Computed values

[r2SCAN+rVV10] C9H9Cl2N3O3S in P-1, triclinic: V/N = 10.9 Å³/atom
[r2SCAN+rVV10] LaCuTeSe in P21/c, monoclinic: band gap pressure coefficient = -24.9 meV/GPa, theoretical volume deformation potential of the band gap a_V = 1.51 eV, theoretical V(∂E_g^dir/∂V) = 1.51 eV, bulk modulus under hydrostatic loading = 60.7 GPa
[DFT-HSE06] GaAl2VO6 in R3: theoretical E_g = 3.33 eV
[DFT-r2SCAN] intermetallic Sr2Cu2Zn3 in C2/m, monoclinic: V/N = 21.0 Å³/atom
[DFT-r2SCAN] intermetallic ScMgAg in P-62m, hexagonal: ε_2^inter(0.5 eV) = 76, ε_2^inter(0.75 eV) = 41, ε_2^inter(1 eV) = 28, ε_2^inter(1.25 eV) = 30, ε_2^inter(1.5 eV) = 23, ε_2^inter(2 eV) = 12
[DFT-r2SCAN] intermetallic La2Pd7In12 in P-6, hexagonal: V/N = 21.3 Å³/atom
[r2SCAN+U] strontium nickel tantalum oxide Sr2NiTaO6 in Fm-3m, cubic: Ni magnetic moment = 1.25 Bohr magnetons, O magnetic moment = -0.05 Bohr magnetons
[DFT-r2SCAN] lanthanum silver silicide LaAgSi in P63mc, hexagonal: reflectivity at 450 nm = 40 %, reflectivity at 550 nm = 43 %, reflectivity at 633 nm = 49 %, reflectivity at 650 nm = 51 %
[DFT-HSE06] lithium lanthanum cobalt oxide LiLa4CoO8 in Cmmm, orthorhombic: theoretical E_g = 3.40 eV
[DFT-r2SCAN] intermetallic LuSn2 in Cmcm, orthorhombic: hyperbolic bandwidth = 0.00 eV, average interband contribution to Im(ε) in the 800–2500 nm range = 41
[DFT-r2SCAN] intermetallic TaNb6Ir in Cmmm, orthorhombic: Fermi-level DOS including spin-orbit effects = 0.79 per eV per atom, cohesive energy with SOC = 6.73 eV atom⁻¹
[DFT-r2SCAN] intermetallic NbNiRuGa in I-4m2, tetragonal: absorption cross section per unit volume of a small sphere in water from 400 to 700 nm = 9.5 μm²/μm³, absorption cross section per unit volume of a small sphere in water from 700 to 1350 nm = 2.5 μm²/μm³